gas-phase reaction CoCl2(NMe3) → CoCl2 + NMe3
functional: a collision-limit estimate on r2SCAN-D4//PBE0-D3(BJ)
remark: not checked against measurements
log10 of an upper bound on the high-pressure rate constant in s⁻¹ (200 °C): 3.5
log10 of an upper bound on the high-pressure rate constant in s⁻¹ (300 °C): 5.9
log10 of an upper bound on the high-pressure rate constant in s⁻¹ (400 °C): 7.5

gas-phase reaction BiH2(iPr) → BiH + C3H8
functional: ωB97M(2)//PBE0-D3(BJ)
remark: not checked against measurements; the products need a change of spin
activation enthalpy at 298 K (one step): 143.9 kJ/mol

gold
functional: r2SCAN
remark: not checked against measurements
squared Drude plasma energy: 83.4 eV²

O-deficient orthorhombic Pca2_1 Hf0.75Zr0.25O2 with uncompensated vacancies on 3.12% of the O sites, stress-free, one quasi-random Hf24Zr8O62 cell, uniform polarization reversal with oxygen crossing the cation planes, through Pbcm
functional: LDA
remark: the same calculation in r2SCAN+rVV10 missed its lab check; real films switch at far lower fields
intrinsic coercive field from the path's steepest slope (forward): 15.3 MV/cm
intrinsic coercive field from the path's steepest slope (backward): 15.1 MV/cm

native cobalt oxide, modelled as wurtzite CoO(0001) with 5.7 bridging OH/nm², reaction Ru(dmbd)(CO)3 → C9H9O3Ru* + H* (by C-H scission; Ru(dmbd)(CO)3 = tricarbonyl(2,3-dimethylbutadiene)ruthenium), 1.40 nm² cell, gas at 10 Pa
functional: transition-state theory on optB88-vdW//r2SCAN+rVV10
remark: r2SCAN+rVV10 missed its lab check on sticking probabilities; a by-product's leaving isn't counted; a lower path may exist; the product can fall back, so it assumes a further step that takes 1 s; this method nearly closes the oxide's gap; with estimated vibrations
log10 of the net rate per site in s⁻¹, ignoring competing reactions (150 °C): -13.1
log10 of the net rate per site in s⁻¹, ignoring competing reactions (250 °C): -13.5
log10 of the net rate per site in s⁻¹, ignoring competing reactions (350 °C): -13.7
log10 of the net rate per site in s⁻¹, ignoring competing reactions (450 °C): -13.9

rutile TiO2 with 4 interstitial H and 1 Ti vacancy in 8 formula units, lowest arrangement found, stress-free, space group P1, the ideal rutile cell's axes a ≤ b, single domain at 0 K and fixed strain
functional: LDA
remark: the same calculation in r2SCAN+rVV10 missed its lab check; undoped rutile TiO2 comes out much too soft
mean static permittivity: 74.8
static permittivity along a: 72.4
static permittivity along b: 83.3
static permittivity along c: 68.7

aqueous conversion of [Al(C3H2O4)(OH)(H2O)3] (octahedral, singlet, ligand bound by 2 carboxyl O) to [Al(C3H2O4)(OH)(H2O)2] (trigonal bipyramidal, singlet, ligand bound by 2 carboxyl O), balanced by liquid water; ligand, in any protonation state: malonate
functional: r2SCAN-D4/SMD//B3LYP-D4 with no outer waters
remark: not checked against measurements
standard Gibbs energy change at 25 °C: 9.0 kJ/mol

pyridine adsorbed on fluorinated bixbyite In2O3(111), with 3.4 bridging F per nm², coverage 0.56 per nm², intact
functional: r2SCAN+rVV10
remark: not checked against measurements
adsorption energy (negative if bound): -1.51 eV

cyclo[CH(SiH3)CHCHCHCH]* → cyclo[CH(SiH2)CHCHCHCH]* + H* on Ni-terminated δ-Ni2Si(100) (axes b < a < c)
functional: rev-vdW-DF2
remark: it probably has a faster way to split
Si-H distance in the transition state (breaking bond): 2.08 Å
magnitude of the transition state's imaginary frequency (rigid slab): 356 cm-1
net Bader charge on the adsorbate in the transition state: -0.14 e
zero-point correction to the forward barrier: -0.04 eV

the gas-phase dissociative ionization e⁻ + TiF4(C2H4) → TiF4 + C2H4⁺ + 2 e⁻
functional: B2GP-PLYP-D3(BJ)//ωB97X-D3(BJ)
remark: not checked against measurements
thermochemical threshold energy at 0 K: 10.44 eV

a-SiO2 surface, OH coverage 4.1 nm⁻², etch step (*O)3Si(OH) + HBr(g) → (*O)3SiBr + H2O(g) (HBr replacing OH), at a site where one Si atom starts bonded to O at 1.59, O at 1.61, O at 1.64, O at 1.65 Å, 1.45 nm² cell
functional: r2SCAN+rVV10
remark: not checked against measurements; one patch of a glass that a learned potential made; one site of one small amorphous model; the surface is metastable, as it has a lower form
adsorption energy before reaction (negative if bound): -0.49 eV
reaction energy (from the separated reactants to the separated products): 0.62 eV
reaction energy (from the separated reactants to the adsorbed products, before desorption): 0.38 eV
desorption energy of the gaseous product: 0.23 eV

bare (111)-oriented iridium surface, Sn atom (in Cl3Sn; bonded to 3 Cl, and to Ir of the surface) of reacted SnCl4 (split into Cl3Sn (on Ir) and Cl (on Ir)), coverage 0.98 per nm²
functional: RPBE ΔSCF on r2SCAN+rVV10 geometries
remark: not checked against measurements; other products may be lower
core-level Sn 3d5/2 binding-energy shift (relative to Sn bonded to 4 Cl in gaseous SnCl4, after adding the adsorbate-free surface's work function): -3.95 eV

dissociative ionization of gaseous RhCl(CO)2 into Rh(CO)2 + Cl⁺ + 2 e⁻ by electron impact
functional: B2GP-PLYP-D3(BJ)//ωB97X-D3(BJ)
remark: not checked against measurements
thermochemical threshold energy at 0 K: 16.53 eV

WCl5 adsorbed on a bare amorphous InGaZnO4 slab, coverage 0.86 per nm², intact
functional: RPBE-D3//r2SCAN+rVV10
remark: not checked against measurements; partly dissociated, with a bond stretched by over 18%; one small patch, and a learned potential made the glass; a bond of the surface opens
adsorption energy (negative if bound): -3.37 eV

a-Si3N4 with 4.3 NH2/nm² and 4.3 NH/nm², Mo(CO)6 adsorbed on a full inhibitor layer of butyltrihydroxysilane (bound by Si(nBu)(OH)3 + NH2* → SiC4H11O3* + NH3; 3.4 per nm²), 1.16 nm² cell
functional: ωB97M-V//r2SCAN+rVV10
remark: not checked against measurements; one patch of a glass that a learned potential made; the slab has a lower form
molecular adsorption energy (negative if bound): -0.56 eV

Hf0.5Zr0.5O2 in the tetragonal P42/nmc structure with V replacing 6.25% of the cations and N replacing 3.12% of the anions, stress-free, one quasi-random Hf15Zr15V2O62N2 cell
functional: LDA
remark: not checked against measurements; the cell is held, and may deform if free
mean optical permittivity: 5.63

atomic H adsorbed on fluorinated monoclinic ZrO2(-111), with 18.0 F per nm², coverage 0.75 per nm²
functional: r2SCAN+rVV10
remark: the surface is metastable, as it has a lower form; a bond of the surface opens
deformation energy of the surface: 2.06 eV
interaction energy of the deformed adsorbate and surface: -3.14 eV
nonlocal dispersion term of the adsorption energy: -0.02 eV
zero-point energy change on adsorption: 0.27 eV
highest harmonic wavenumber of the adsorbate: 2360 cm-1

the reaction SiCl2N(CH3)2* → SiClN(CH3)2* + Cl* on Si-terminated tetragonal MoSi2(112)
functional: r2SCAN+rVV10//rev-vdW-DF2
remark: the same calculation in rev-vdW-DF2 missed its lab check
activation barrier from the adsorbed reactant: 0.27 eV

(2×1)-reconstructed Si(100) surface with each dimer atom capped by a single H, etch step (*Si)2(*SiH)CH + F2(g) → (*Si)2CHF + *SiHF (F2 breaking the C-Si dimer bond; C in place of the reacting Si atom), 1.18 nm² cell
functional: rev-vdW-DF2//r2SCAN+rVV10
remark: not checked against measurements
reaction energy (from the separated reactants to the product, at the best site found): -6.16 eV

the reaction Mo(NH2)Cl2* + H* → Mo(NH2)Cl* + HCl* on Mo/N-terminated β-Mo2N(001)
functional: optB88-vdW//rev-vdW-DF2
remark: this method puts whole depositions too far uphill; the program warned about an electronic state
reaction energy (each species adsorbed separately): 1.73 eV

bare (101) surface of anatase TiO2, ordered monolayer of the phosphonic acid C10H6F17O3P (R-PO(OH)2 → RPO3H* + H*, R = 1H,1H,2H,2H-perfluorodecyl, H* on a surface anion), 3.45 molecules per nm², 2 per cell
functional: optB88-vdW on rev-vdW-DF2 geometries
remark: this kind of calculation missed its lab check; such changes were mostly too negative
change in work function on coating (the step in the vacuum level, with no band bending): 0.39 eV

TaH2(NH3)Cp2 adsorbed on N-terminated ε-TaN(10-11)
functional: rev-vdW-DF2
shortest bond from adsorbate Ta to surface N: 2.03 Å
shortest bond from adsorbate Ta to surface Ta: 3.06 Å
shortest bond from adsorbate C to surface Ta: 2.34 Å
shortest bond from adsorbate H to surface Ta: 1.92 Å
longest Ta-C bond length within the adsorbate: 2.46 Å
longest C-C bond length within the adsorbate: 1.55 Å

CH3N_ads → CH3_ads + N_ads on silicon-terminated CoSi2(111)
functional: rev-vdW-DF2
remark: the surface itself rearranges
C-N distance in the transition state (breaking bond): 2.04 Å
magnitude of the transition state's imaginary frequency (rigid slab): 599 cm-1
net Bader charge on the adsorbate in the transition state: -1.55 e
zero-point correction to the forward barrier: -0.09 eV

surface-fluorinated α-Al2O3(0001), 15.3 F nm⁻², ligand transfer F* + GeCl4 → Cl* + GeFCl3, which hands Cl to a top Al atom (originally bonded to 3 O and 3 F), 1.37 nm² cell
functional: HSE06-D3(BJ)//r2SCAN+rVV10
remark: not checked against measurements; a surface atom is also pulled from its site
reaction energy (from the separated reactants to the adsorbed products, before desorption): 2.14 eV